{"compound": "H-terminated Si(111) with one H per top-layer Si atom", "system": "etch step (*Si)3SiH + HCl(g) → (*Si)2SiHCl + *SiH (HCl breaking the Si-Si back bond), 1.15 nm² cell", "method": "HSE06-D3(BJ)//r2SCAN+rVV10", "remark": "r2SCAN+rVV10 missed its lab check on barriers", "energy barrier from the adsorbed state [eV]": 1.85, "saddle-point energy relative to the separated reactants [eV]": 1.68, "reverse activation barrier, Ea,rev [eV]": 1.68, "effective activation energy Ea,eff (largest uphill climb from any state to a later one) [eV]": 1.85}
{"compound": "SiO₂(101) (α-cristobalite, NH₂ coverage 4.9 nm⁻²)", "system": "reaction N-H* + MoCl5 → N-MoCl4* + HCl, 1.63 nm² cell", "method": "HSE06-D3(BJ)//r2SCAN+rVV10", "remark": "r2SCAN+rVV10 missed its lab check on barriers; the slab has a lower form; the surface is metastable, as it has a lower form", "reaction barrier from the adsorbed state [eV]": 0.46, "ΔE‡ relative to the separated reactants [eV]": -1.24}